Simulation summary

crystal; space group; case; functional; remark; result
Nb3Ir; Pm-3n; Lu substituting for Ir, 12.5% Lu; r2SCAN+D3(BJ)-ATM+SOC; -; near-Fermi-level density of states (DOS, window half-width ≈ 0.4 eV) 0.749 states/eV per atom
MgHgCu8P4; No. 12; -; r2SCAN meta-GGA; doubtful: the cells may differ in a second way, such as a distortion that only some of them made, so their differences needn't come from the stated change; near-Fermi-level density of states (DOS, window half-width ≈ 0.4 eV) 0.221 states/eV per atom
NbNi14Zn; No. 123; neutral missing Ni atom (site 2 of 5), periodic cell with 32 atoms; DFT (PBEsol); -; "near-Fermi-level density of states (DOS, window half-width ≈ 0.4 eV) 1.276 states/eV per atom; spin polarization P close to the Fermi level -41.64 %; total magnetization of the cell 10.6 μ_B; maximum spin magnetic moment on a single atom 0.728 μ_B"
AgGa4Al3; No. 2; -; HSE06 hybrid DFT; -; near-Fermi-level density of states (DOS, window half-width ≈ 0.4 eV) 0.342 states/eV per atom
Pd4AuZn5; No. 123; neutral missing Zn atom (site 1 of 3), periodic cell with 40 atoms; r2SCAN+rVV10; -; near-Fermi-level density of states (DOS, window half-width ≈ 0.4 eV) 0.253 states/eV per atom
SnGe6; No. 166; -; HSE06 hybrid DFT; -; near-Fermi-level density of states (DOS, window half-width ≈ 0.4 eV) 0.026 states/eV per atom
Pd3In2S2; R-3m; neutral O interstitial, 28-atom cell; r2SCAN meta-GGA; -; near-Fermi-level density of states (DOS, window half-width ≈ 0.4 eV) 0.376 states/eV per atom
melilite-type Eu2MgSi2O7; -; -; r2SCAN meta-GGA; -; "near-Fermi-level density of states (DOS, window half-width ≈ 0.4 eV) 1.276 states/eV per atom; spin polarization P close to the Fermi level 99.89 %; maximum spin magnetic moment on a single atom 6.855 μ_B"
plutonium trihydride; No. 194; -; MS1; not the ground state; "near-Fermi-level density of states (DOS, window half-width ≈ 0.4 eV) 1.156 states/eV per atom; spin polarization P close to the Fermi level 98.10 %; maximum spin magnetic moment on a single atom 4.899 μ_B"
Hf2Mn3Fe; No. 166; -; DFT (PBEsol); doubtful: the average over energy may be far from the value at the Fermi level itself, and can even change the other way; near-Fermi-level density of states (DOS, window half-width ≈ 0.4 eV) 1.112 states/eV per atom
Pd14CuBi; Amm2; neutral Cu-on-Pd antisite (site 2 of 7), 32-atom cell; r2SCAN+SOC; -; near-Fermi-level density of states (DOS, window half-width ≈ 0.4 eV) 1.195 states/eV per atom
PtAg2Cu3; No. 8; -; BEEF-vdW; -; near-Fermi-level density of states (DOS, window half-width ≈ 0.4 eV) 0.316 states/eV per atom
Ti3AlC; Pm-3m; Pb substituting for Al, 1 in 8; HSE03; -; near-Fermi-level density of states (DOS, window half-width ≈ 0.4 eV) 0.531 states/eV per atom
Zr4GaSi; No. 97; neutral Zr self-interstitial, periodic cell with 24 atoms; HISS; -; near-Fermi-level density of states (DOS, window half-width ≈ 0.4 eV) 0.443 states/eV per atom
CaMg2Cu4; No. 139; neutral missing Cu atom, periodic cell with 28 atoms; rVV10; -; near-Fermi-level density of states (DOS, window half-width ≈ 0.4 eV) 0.387 states/eV per atom
MgTi2Rh3; No. 123; neutral missing Mg atom, periodic cell with 24 atoms; HSE06 hybrid DFT; -; near-Fermi-level density of states (DOS, window half-width ≈ 0.4 eV) 0.401 states/eV per atom
Ca3Au2Zn9; C2/m; neutral Ca vacancy (next to 2 Au and 14 Zn), 28-atom cell; r2SCAN+SOC; -; near-Fermi-level density of states (DOS, window half-width ≈ 0.4 eV) 0.368 states/eV per atom
BaRuRhP2; I-4m2; -; DFT-LDA; -; near-Fermi-level density of states (DOS, window half-width ≈ 0.4 eV) 0.413 states/eV per atom
SrNb5O8; No. 83; Ta-for-Nb substitution (4-fold site), on 1 of 10 sublattice sites; DFT (PBEsol); -; near-Fermi-level density of states (DOS, window half-width ≈ 0.4 eV) 0.205 states/eV per atom
Ti3AlCN MAX phase; No. 164; neutral missing N atom, periodic cell with 48 atoms; r2SCAN meta-GGA; -; near-Fermi-level density of states (DOS, window half-width ≈ 0.4 eV) 0.412 states/eV per atom
FePtPdCu; No. 119; neutral Pd-on-Pt antisite defect, periodic cell with 32 atoms; DFT (PBEsol); -; "near-Fermi-level density of states (DOS, window half-width ≈ 0.4 eV) 0.564 states/eV per atom; spin polarization P close to the Fermi level -43.37 %; total magnetization of the cell 30.76 μ_B; maximum spin magnetic moment on a single atom 3.200 μ_B"
Si4GeSn3; Pmm2; -; HISS; -; near-Fermi-level density of states (DOS, window half-width ≈ 0.4 eV) 0.010 states/eV per atom
ZrCu2Ga; Fm-3m; Si substituting for Ga, 1 in 8; HSE06 hybrid DFT; -; near-Fermi-level density of states (DOS, window half-width ≈ 0.4 eV) 0.253 states/eV per atom
La6AuAg; C2/m; Li substituting for Ag, 1 in 4; r2SCAN meta-GGA; -; near-Fermi-level density of states (DOS, window half-width ≈ 0.4 eV) 1.169 states/eV per atom
ScHfPt6; No. 123; -; r2SCAN+SOC; -; near-Fermi-level density of states (DOS, window half-width ≈ 0.4 eV) 0.448 states/eV per atom
Sc4CS3; No. 139; -; HSE06 hybrid DFT; -; "near-Fermi-level density of states (DOS, window half-width ≈ 0.4 eV) 0.282 states/eV per atom; G_H 83.26 GPa; Young's modulus (Voigt–Reuss–Hill average) 200.6 GPa; elastic constant C11 279.7 GPa; elastic constant C12 39.16 GPa; elastic constant C13 40.35 GPa"
Mn2Ge; No. 194; Sb-for-Ge substitution, on 1 of 12 sublattice sites; HSE06 hybrid DFT; -; "near-Fermi-level density of states (DOS, window half-width ≈ 0.4 eV) 0.317 states/eV per atom; spin polarization P close to the Fermi level -29.16 %; total magnetization of the cell 79.16 μ_B; maximum spin magnetic moment on a single atom 3.550 μ_B"
MgLa2Cu3Zn4; P-4m2; -; r2SCAN+SOC; -; near-Fermi-level density of states (DOS, window half-width ≈ 0.4 eV) 0.691 states/eV per atom
Zr3Ti2NbN6; P3m1; C substituting for N (site 3 of 6), 16.7% C; OFR2; -; near-Fermi-level density of states (DOS, window half-width ≈ 0.4 eV) 0.361 states/eV per atom
Hf4AuC2S; P-6m2; neutral C vacancy, 32-atom cell; r2SCAN meta-GGA; -; near-Fermi-level density of states (DOS, window half-width ≈ 0.4 eV) 0.427 states/eV per atom
ordered Hf0.5Zr0.5Au; No. 99; neutral missing Au atom (next to 8 Au, 4 Hf and 2 Zr), periodic cell with 32 atoms; DFT (PBEsol); -; near-Fermi-level density of states (DOS, window half-width ≈ 0.4 eV) 0.541 states/eV per atom
Mo3ReSe8; No. 44; As-for-Se substitution (site 4 of 4), on 1 of 16 sublattice sites; HSE06+D3(BJ); -; near-Fermi-level density of states (DOS, window half-width ≈ 0.4 eV) 0.132 states/eV per atom